First-principles data

crystal & case & theory & remark & energy change on adsorption of the intact molecule (negative if bound) [eV] \\
\hline
amorphous SiO2 with 4.1 OH per nm² & bis(ethylcyclopentadienyl)ruthenium adsorbed on a full inhibitor layer of butyl(dimethylamino)dimethylsilane (bound by SiMe2(nBu)(NMe2) + H* → SiC6H15* + C2H7N; 2.1 per nm²), less one molecule per cell,, 1.45 nm² cell & r2SCAN+rVV10 & not checked against measurements; one patch of a glass that a learned potential made; the slab has a lower form & -1.12 \\
amorphous Al₂O₃ surface bearing 7.2 OH groups per nm² & PCl3 adsorbed, slab cell with a surface area of 1.11 nm² & rev-vdW-DF2//r2SCAN+rVV10 & not checked against measurements; includes a surface proton's move; one patch of a glass that a learned potential made; the slab has a lower form & -0.68 \\